Calculations on an isolated neutral Li–Xe atom pair (zero of energy at infinitely separated atoms, lowest electronic state obtained) with scalar-relativistic r²SCAN (remark: not checked against measurements) yield a potential energy of interaction with the atoms 0.8 Å apart of 97.72 eV, a potential energy of interaction with the atoms 0.9 Å apart of 66.31 eV, a potential energy of interaction with the atoms 1 Å apart of 46.72 eV, a potential energy of interaction with the atoms 1.1 Å apart of 33.68 eV, a potential energy of interaction with the atoms 1.2 Å apart of 24.50 eV and a potential energy of interaction with the atoms 1.3 Å apart of 17.80 eV.

Calculations on an ordered monolayer of the thiol C4H10S (R-SH → RS* + H*, R = butyl, H* on a surface anion) on adsorbate-free monoclinic HfO2(001) surface (grafting density 3.79 molecules/nm², 1 per simulation cell) with rev-vdW-DF2 (remark: this kind of calculation missed its lab check) yield a coating thickness t (highest atom of the surface before coating to highest atom of the monolayer, H ignored) of 4.7 Å.

Calculations on hexagonal ZnO (P63mc) with Mo substituting for 2.78% of the Zn atoms (1.2×10²¹ cm⁻³) (regular array of uncharged dopant atoms, r2SCAN-optimized cell of the undoped host, site point group 3m, spin-orbit effects omitted) with HSE06 on r²SCAN geometries (remark: not checked against measurements) yield a total magnetization per dopant atom of 3.47 Bohr magnetons, a magnetisation projected onto the Mo atom of 1.78 Bohr magnetons and a local magnetic moment on the neighbors of Mo of 0.14 Bohr magnetons.

Calculations on Ge in place of one Ti atom 4.7 Å below the Si-terminated C54-TiSi2(111) surface (axes a < b < c) with BEEF-vdW on rescaled rev-vdW-DF2 geometries (remark: the same calculation in rev-vdW-DF2 missed its lab check on pure metals; the clean surface is partly reconstructed) yield a substitution energy E_sub (Ge on the Ti site, elemental solid reference states) of 4.39 eV.

With r2SCAN meta-GGA, we obtain for an O atom (bonded to 3 In; 3.50 Å from the defect) at an O vacancy (charge +2; the missing O was bonded to 2 In and 1 Zn; nearest metals In at 1.9 Å, Zn at 2.0 Å, In at 2.2 Å, In at 3.0 Å and In at 3.2 Å) in amorphous indium-zinc oxide (5:1 In:Zn) (remark: not checked against measurements; a learned potential made the glass; the structure isn't a minimum in HSE06; without the cell's charged background, about 0.2 eV higher per unit of positive charge; with the core hole its sign may differ) an O 1s BE shift (initial state only) vs. mean O BE of the defect-free film of -0.08 eV and an initial-state O 1s core-level binding energy shift relative to the same atom in the defect-free structure of -0.02 eV.

With HSE06 on r²SCAN+rVV10 geometries, we obtain for zb-AlN:Ca,V with Ca on 33.3% and V on 16.7% of cation sites (stress-free, Al24Ca16V8N48 SQS supercell, one configuration) (remark: this method missed its lab check) a calculated bandgap energy (counting any defect levels) of 1.25 eV.

With harmonic transition-state theory on optB88-vdW//rev-vdW-DF2, we obtain for the reaction AlH(CH3)2Cl* + Cu* → Al(CH3)2Cl* + CuH* on Al-terminated θ-CuAl2(001) (remark: the same calculation in rev-vdW-DF2 missed its lab check on barriers) a log10(k_rev/s⁻¹) at 300 °C, per site at unit coverages of 9.1.

With rev-vdW-DF2//r²SCAN+rVV10, we obtain for bis(ethylcyclopentadienyl)ruthenium adsorbed on a full inhibitor layer of aniline (bound by aniline → C6H6N* + ½ H2; 5.4 per nm²) on clean (111) facet of Cu (1.48 nm² periodic slab model) (remark: not checked against measurements) an adsorption energy for molecular (undissociated) adsorption, negative if favourable of -0.42 eV.

With HSE06 hybrid DFT, we obtain for a single N-for-O substitution in an amorphous InGaZnO4 model obtained by cooling at 3 K ps⁻¹ (3-fold O site, pre-defect bonds to Ga of 1.89/1.89/1.92 Å) (remark: a learned potential made the glass; not checked against measurements, and a related check on crystals missed; one site in one model) an O vacancy filling energy relative to ½N2 (q = 0 empty, q = -1 filled, E_F at the CBM, negative if exothermic) of -0.13 eV and an O vacancy filling energy relative to ½N2 (q = +2 empty, q = -1 filled, E_F at the CBM, negative if exothermic) of 1.46 eV.

Calculations on an ordered monolayer of the thiol C2H6S (R-SH → RS* + ½ H2, R = ethyl) on clean W(110) single-crystal surface (grafting density 3.54 molecules/nm², 1 per simulation cell) with r²SCAN+rVV10 on rev-vdW-DF2 geometries (remark: this kind of calculation missed its lab check; such changes were mostly too negative) yield a work function change upon coating of -2.02 eV.

With LAK + Boltzmann transport with a constant mean free path, we obtain for Al2BaSi2 [I4/mmm] (crystal structure from r2SCAN) (remark: the same calculation in r2SCAN missed its lab check) an apparent carrier density 1/(e·abs(⟨R_H⟩)) at 295 K of 0.538 ×10²² cm⁻³ and a 295 K Hall mobility per nm of MFP of 2.58 cm²/Vs.

Calculations on the dissociation of adsorbed CH3C(C)C(CH)CH3 into adsorbed CH3C(C)CCH3 and adsorbed CH on the Ru/Si-terminated (110) surface of CsCl-type RuSi with rev-vdW-DF2 (remark: this method missed its lab check) yield a forward activation barrier from the adsorbed reactant of 1.33 eV.

Calculations on ZnO (wurtzite, P6_3mc) ((0001) film, 0% biaxial strain, homogeneous polarization switching via the h-BN-like structure) with r²SCAN+rVV10 yield a transition-state cell volume normalised by the number of cation sites of 21.74 Å3, an axial ratio c/a at the transition state of 1.496 and a calculated bandgap energy (at the transition state) of 1.43 eV.

Calculations on an unsupported (100) thin film of fluorite-structured CeO2 (Fm-3m) with 6 cation layers (1 H2O adsorbed on each surface per 29 Å² cell) with r²SCAN on r²SCAN+rVV10 geometries (remark: not checked against measurements) yield an energy relative to the bulk cubic (fluorite, Fm-3m) phase and free H2O at 0 K of 239.6 meV per cation.

With scalar-relativistic CCSD(T), we obtain for an isolated neutral Y–Cd atom pair (zero of energy at infinitely separated atoms, lowest electronic state obtained) (remark: not checked against measurements) a potential energy of interaction with the atoms 3 Å apart of -0.057 eV.

With transition-state theory on HSE06-D3(BJ)//r²SCAN+rVV10, we obtain for the reaction OH* + Si(nBu)(OH)3 → C4H11O3Si* + H2O (Si(nBu)(OH)3 = butyltrihydroxysilane) on amorphous Al2O3 surface with an OH density of 7.2 nm⁻² (1.11 nm² slab cell, gas phase at 10 Pa) (remark: r2SCAN+rVV10 missed its lab check on sticking probabilities; one patch of a glass that a learned potential made; the slab has a lower form; with estimated vibrations) a log10 of the site-normalised net rate (s⁻¹) at 150 °C, parallel reactions not considered of 1.0, a log10 of the site-normalised net rate (s⁻¹) at 250 °C, parallel reactions not considered of 3.9, a log10 of the site-normalised net rate (s⁻¹) at 350 °C, parallel reactions not considered of 4.2 and a log10 of the site-normalised net rate (s⁻¹) at 450 °C, parallel reactions not considered of 4.0.

With HISS, we obtain for the O-site F dopant in amorphous InGaZnO (In/Ga/Zn = 2/3/1) (n-type limit (E_F at the CBM), chemical potentials set by ½F2 and ½O2, original first shell of the O site: Ga at 1.87 Å, In at 2.12 and 2.14 Å) (remark: a learned potential made the glass; not checked against measurements; one site in one model) a defect formation energy, q = +1 of -0.80 eV.

With r²SCAN on r²SCAN+rVV10 geometries, we obtain for the reaction Si-C + H2O → Si-OH + H-C of one molecule with one Si-C bond in hydrogenated amorphous silicon carbonitride (SiCN:H) with 21% H (modelled as Si46N32C26H28) (mean over 3 typical bonds) (remark: barely checked against measurements; the glass is a bond-switching model; this glass's gap and easiest reactions may be those of defects; probably about 0.2 eV too low, to judge by coupled cluster on molecules; many such bonds gave no path) a saddle-point energy (isolated molecule + pristine glass taken as zero) of 1.83 eV.

With ωB97X-D3(BJ), we obtain for gaseous HfH3(SH)⁺ (doublet, rearranged, cation of: trihydrido(sulfanyl)hafnium) a Hirshfeld charge on Hf of 0.94 e and a Hirshfeld atomic spin population of hafnium of 0.86.

With PBE0-D3(BJ)//ωB97X-D3(BJ), we obtain for gaseous Ir(acac)(C2H4) (name: (acetylacetonato)(ethylene)iridium) (remark: not checked against measurements) a VIE of 6.84 eV, an adiabatic ionization energy (AIE) of 6.77 eV, a VEA of 0.51 eV, an electron affinity (adiabatic) of 1.17 eV and a VDE (anion) of 1.77 eV.

With DD-RSH-CAM, we obtain for vanadium substituting for cadmium in zinc-blende CdTe [F-43m] (remark: this method missed its lab check) an upper limit of the stable charge-state range of 1 e and a minimum stable charge q_min of 0.00 e.

Calculations on an isolated neutral Br–Te atom pair (lowest-energy state found, zero impact parameter, as a function of c.m. collision energy) with scalar-relativistic Hartree-Fock (remark: not checked against measurements) yield a distance of closest approach at 1000 eV of 0.683 Å and a distance of closest approach at 3000 eV of 0.4791 Å.

Calculations on monoclinic P21/c ZrO2 with 3.12% cation-site Be doping and 1.56% of O sites vacant for charge compensation (on a (111) polar-phase template at +2% epitaxial strain, in its own energetically favored orientation, one Zr31BeO63 quasirandom configuration) with r²SCAN+rVV10 yield an average Bader charge of Be of 1.76 e, an average Bader charge of Zr of 2.68 e and an average Bader charge of O of -1.35 e.

Calculations on the gas-phase dissociative electron attachment e⁻ + ZrCl2(OtBu) → ZrCl2⁻ + OtBu with r²SCAN-D4//ωB97X-D3(BJ) (remark: not checked against measurements) yield a 0 K thermochemical threshold energy of 3.92 eV.